Computed values

According to PBEsol, Ta substituting for Sc in Sc4IrZn3 [P4/mmm] (1 in 16) has a substitution energy of 1.17 eV.
At the HSE06 level, a Sn_P center in LaPO4 (lanthanum phosphate) [P6222] (1 out of 6) (remark: doubtful: the run may have ended in a false, metastable or unconverged electronic or spin state) shows a computed widest gap near the Fermi level of 5.207 eV and a computed gap between filled and empty levels of 0.000 eV. In the lab, undoped LaPO4 (P21/c) shows a band gap of 8.7 eV.
At the HSE06 level, a neutral Hf vacancy in Hf2RuGe2 [P4/mbm] (30-atom cell, from the pure elements) (remark: doubtful: it includes the strain energy of another functional's geometry) shows a defect formation energy of 3.33 eV.
At the PBEsol level, the Zr-Bi compound ZrBi [P4/nmm] shows an energy of formation of -0.42 eV per atom.
According to r2SCAN, Ta2V2N3 (tantalum vanadium nitride) [Fmmm] has a lattice constant a of 5.974 Å, a lattice constant b of 5.985 Å, a lattice constant c of 8.429 Å, a density of 11.15 g/cm³, a mean distance to the nearest neighbour of 2.111 Å and a mean distance from V to its 4 nearest neighbours of 2.118 Å.
At the MACE-MPA-0 (machine-learned potential) level, the (001) surface of CoNiSi (cobalt nickel silicide) [Pnma] (10.5 Å thin film) shows a surface energy of 2.29 J/m².
At the r2SCAN+D3(BJ) level, ZrSnSe4 (zirconium tin selenide) [P-1] shows a volume of 26.4 Å³ per atom.
At the HSE06 level, a Cd_Si center in akimotoite (magnesium metasilicate) [R-3] (1 out of 8) shows a computed widest gap near the Fermi level of 5.289 eV, a computed gap between filled and empty levels of 1.679 eV, a net spin moment of the cell of 2 μB and a largest spin moment on one atom of 0.277 μB. As measured, undoped MgSiO3 (enstatite, Pbca) has a band gap of 8.8 eV (300 K, normal-incidence specular reflectance).
At the r2SCAN level, the (001) surface of Sc-Ti compound ScTi3 [Pmmn] (5.2 Å thin film) shows a surface energy of 1.69 J/m².
At the GFN1-xTB (tight binding) level, W2TiMoSe8 (tungsten titanium molybdenum selenide) [Pmm2] (remark: doubtful: it relaxed to a cell whose proportions differ from the given one's by over 8%) shows a density of states within about 0.4 eV of the Fermi level of 0.438 states/eV per atom.
At the HISS level, the (010) surface of BeZnTe2 (beryllium zinc telluride) [Cm] (4.1 Å thin film) shows an electron affinity of 2.60 eV.
At the HSE06 level, GaAlNAs [Pmn21] shows a density of states within about 0.2 eV of the Fermi level of 0.020 states/eV per atom.
According to r2SCAN+SOC, the (11-20) surface of Hf2InC (hafnium indium carbide) [R3m] (4.9 Å thin film) (remark: doubtful: it includes the strain energy of another functional's geometry) has a surface energy of 2.26 J/m².
According to LDA, a Sb_Si center in FeSi2 (iron disilicide) [P4/mmm] (1 out of 36) has a density of states within about 0.4 eV of the Fermi level of 0.464 states/eV per atom.
According to PBEsol, a (110) film of Cs2TlMnCl6 (cesium thallium manganese chloride) (approximately 8 Å thick, indexed in the unit cell of the ordered structure) has a largest spin moment on one atom of 3.535 μB.
At the r2SCAN level, a Br_S center (next to 5 Ag) in Ba2LaAg5S6 (barium lanthanum silver sulfide) [C2/m] (1 out of 12) shows a lattice constant a of 14.15 Å, a lattice constant b of 4.284 Å, a lattice constant c of 11.35 Å, a mean distance from the doped site to its 5 nearest neighbours of 3.038 Å and a change in volume per atom of 2.233 %.
According to PBEsol, a Cl_O center (site 3 of 4) in tetragonal gadolinium molybdate (1 out of 24) has a lattice constant a of 7.431 Å, a lattice constant c of 10.61 Å, a mean distance from the doped site to its nearest neighbour of 2.302 Å and a change in volume per atom of 0.250 %.
At the PBEsol level, substitutional vanadium on the W site in omega-tungsten diboride (1 out of 16) shows a density of states within about 0.4 eV of the Fermi level of 0.268 states/eV per atom.
At the r2SCAN level, the (100) surface of Ca3HfZr2N6 (calcium hafnium zirconium nitride) [C2/m] (7.0 Å thin film) shows an ionization potential of 3.31 eV.
At the PET-MAD-S 1.6 (machine-learned potential) level, YMoN3 (yttrium molybdenum nitride) [C2/c] shows a volume of 15.0 Å³ per atom.
At the HSE06 level, the (001) surface of LiLuS2 [I41/amd] (8.1 Å film) shows a computed band gap of 2.80 eV.
According to MS1, a Bi_Hf center in a sheet of HfZr2S6 (hafnium zirconium sulfide) (1 out of 4) has a computed widest gap near the Fermi level of 1.772 eV and a computed gap between filled and empty levels of 0.000 eV.
According to r2SCAN, a neutral V_Rh center in SrPdRhGe2 (strontium palladium rhodium germanide) [P4/nmm] (supercell size: 30 atoms) has a density of states within about 0.4 eV of the Fermi level of 0.462 states/eV per atom.
At the r2SCAN+D3(BJ)-ATM+SOC level, the (11-20) surface of La-Ir-Zn compound LaIrZn [P-6m2] (6.5 Å thin film) shows a work function of 3.40 eV.